Simulation summary

Q: What does PBE+D3(BJ) give for ordered W₀.₇₅Mo₀.₂₅Se₂ (space group Pmm2) (remark: doubtful)?
A: The me* is 0.69 m₀.

Task: estimate the PBE result for PX-phase PbTiO₃ (-0.75% biaxial strain parallel to (110)).
Answer: me* 1.13 m₀

Task: estimate the GFN1-xTB (tight binding) result for ordered Ge₀.₅Si₂.₅N₄ (space group Pm) (-1.5% biaxial strain parallel to (001)).
Answer: me* 0.83 m₀

Task: estimate the PBE result for Ba2 O1 S1 (space group P3m1).
Answer: me* 0.40 m₀

Q: What does r²SCAN give for As1 Li1 Se2 (space group R-3m)?
A: The me* is 0.18 m₀.

Task: estimate the GLLB-SC result for Al1 Na1 Te2 (space group I4/mcm) (-1% biaxial strain parallel to (001)).
Answer: me* 0.32 m₀

Q: What does PW91 give for KScTi2O6 (space group Amm2) (on the lattice of KScZr2O6)?
A: The me* is 2.61 m₀.

Q: What does PBEsol give for ordered Sn₀.₅Ge₁.₅SiN₄ (space group Pm) (+3% biaxial strain parallel to (001))?
A: The me* is 0.28 m₀.

Task: estimate the r²SCAN result for rutile SnO2 (space group P42/mnm) (+0.75% biaxial strain in the (110) plane).
Answer: me* 0.21 m₀
Experimentally, unstrained SnO2 (P42/mnm) has an electron mass of 0.3 m_e (density-of-states).

Task: estimate the PBE result for Hg2 Se3 Zn1 (space group C2).
Answer: me* 0.47 m₀

Q: What does PBEsol give for Al2 Ba1 Hf1 O6 (space group I-42m)?
A: The me* is 1.74 m₀.

Q: What does rev-vdW-DF2 give for a 2D form of ordered MgI₀.₅Br₁.₅?
A: The me* is 0.32 m₀.

Q: What does PBE give for ordered InAl₀.₅Ga₀.₅O₃ (space group R3)?
A: The me* is 0.22 m₀.

Q: What does PBE give for ordered Ga₀.₅Al₀.₅P₀.₅Sb₀.₅ (space group Pmm2)?
A: The me* is 0.16 m₀.

Q: What does GLLB-SC give for Ge1 O8 Si2 Zr1 (space group C2/m) (+2.4% biaxial strain parallel to (001))?
A: The me* is 0.47 m₀.

Q: What does LDA give for Al3 As1 Ga3 P5 (space group P1) (external pressure of 1.5 GPa)?
A: The me* is 0.40 m₀.